First-principles data

crystal & symmetry & case & method & work function [eV] \\
\hline
BaNiSi (101) surface & Pnma & spin polarisation off & r2SCAN meta-GGA & 2.09 \\
Hf$_{2}$Bi (001) surface & P4/nmm & - & r²SCAN+rVV10 & 4.77 \\